DFT results

Si/Ti-terminated C54-TiSi2(131) with one Si atom 4.6 Å below the surface replaced by I, a < b < c setting by RPBE on rescaled rev-vdW-DF2 geometries (remark: the same calculation in rev-vdW-DF2 missed its lab check on pure metals) → incorporation energy of I in place of Si (I supplied by gaseous HI minus ½ H2, displaced atom going to crystalline Si) 2.79 eV
Hf in place of one Ta atom 0.6 Å below the N-terminated ε-TaN(10-11) surface by rev-vdW-DF2 (remark: this method missed its lab check on pure metals) → substitutional energy of Hf at the Ta site (μ_Hf and μ_Ta from the pure solids) -1.39 eV, segregation energy ΔE_seg referenced to a like site 3.7 Å beneath the surface (negative values favour this site) -0.14 eV
Ni in place of one N atom 4.3 Å below the TiN(100) surface by r2SCAN+rVV10 on rescaled rev-vdW-DF2 geometries (remark: the same calculation in rev-vdW-DF2 missed its lab check on pure metals) → substitution energy (Ni taken from ferromagnetic solid Ni, N returned to gaseous NH3 minus 3/2 H2) 4.80 eV